Calculated properties

We ran r2SCAN on TiAg2Zn4 (Cmmm) and found that its unscreened Drude plasma frequency ħω_p is 5.07 eV, its smallest principal Drude plasma energy ħω_p is 4.93 eV, its position of the lowest plasmon resonance is 11.86 eV, its plasmonic quality factor −ε1/ε2 at 633 nm is 0.21, its solar absorptance of an opaque sample is 35 % and its T_lum (film thickness 10 nm) is 15 %. When GaCrAsO6 (P42nm) is calculated with r2SCAN+U, the As 4s electron count per atom (filled states) is 0.7, the centre of gravity of the occupied As 4s states with respect to the top of the valence band is -10.25 eV, the As 4p electron count per atom (filled states) is 1.2, the centre of gravity of the occupied As 4p states with respect to the top of the valence band is -6.28 eV, the O 2p electron count per atom (filled states) is 4.9 and the centre of gravity of the occupied O 2p states with respect to the top of the valence band is -3.47 eV.